DFT results

orthorhombic Pb₂BaTe₂Se [#71] | LDA | volume 33.6 Å³/atom
cubic Ni₇V [#225] | HSE06 | theoretical band gap 0.00 eV
trigonal Zn₂Mg₂Se₃Te [#156] | HSE06 | theoretical smallest direct gap 1.689 eV
orthorhombic PtCo₃Fe₄B₄ [#38] | PBEsol | density of states within about 0.4 eV of the Fermi level 0.881 states/eV per atom | spin polarisation near the Fermi level -30.56 % | largest spin moment on one atom 1.902 μB